We ran DFT-PBEsol on the (10-10) surface of heazlewoodite-type trinickel diselenide (slab thickness = 10.3 Å) and found that its surface energy per unit area is 1.05 J/m^2.
When the (001) surface of HfCoSi [Pnma] (14.0 Å film) is calculated with BEEF-vdW (remark: doubtful: it includes the strain energy of another functional's geometry), the surface energy per unit area is 2.78 J/m^2.
When the (10-10) surface of CaAg2Ga intermetallic [R-3m] (slab thickness = 7.8 Å) is calculated with r²SCAN+D3(BJ), the surface energy per unit area is 0.96 J/m^2.
We ran MACE-MPA-0 (machine-learned potential) on the (001) surface of ScAu2Si (scandium gold silicide) [Cmcm] (slab thickness = 3.5 Å) and found that its surface energy per unit area is 1.29 J/m^2.
We ran DFT-r2SCAN on the (100) surface of ScNbPt2Sn2 intermetallic [Pmn2_1] (slab thickness = 4.4 Å) and found that its surface energy per unit area is 1.66 J/m^2.
When the (100) surface of LaZr2Ga2 intermetallic [I4/mmm] (slab thickness = 4.3 Å) is calculated with MACE-MPA-0 (machine-learned potential), the surface energy per unit area is 1.17 J/m^2.
When the (11-20) surface of ordered GaP0.2As0.6Sb0.2 [R3m] (slab thickness = 6.1 Å) is calculated with DFT-HSE06 (remark: doubtful: it includes the strain energy of another functional's geometry), the surface energy per unit area is 0.66 J/m^2.
When the (001) surface of LaRuSn intermetallic [C2/m] (slab thickness = 5.0 Å) is calculated with DFT-PBEsol, the surface energy per unit area is 0.79 J/m^2.
We ran DFT-r2SCAN on the (11-20) surface of Ga2Al2NP3 [R3m] (slab thickness = 9.2 Å) and found that its surface energy per unit area is 0.52 J/m^2.
When the (001) surface of CaPdIn2 intermetallic [Cmcm] (slab thickness = 7.7 Å) is calculated with vdW-DF2 (remark: doubtful: it includes the strain energy of another functional's geometry), the surface energy per unit area is 0.64 J/m^2.
When the (110) surface of MoRhPt intermetallic [I4mm] (slab thickness = 7.7 Å) is calculated with DFT-r2SCAN, the surface energy per unit area is 2.71 J/m^2.
We ran PET-OMAD-S (machine-learned potential) on the (110) surface of HfRhPdSn intermetallic [F-43m] (slab thickness = 4.6 Å) and found that its surface energy per unit area is 1.22 J/m^2.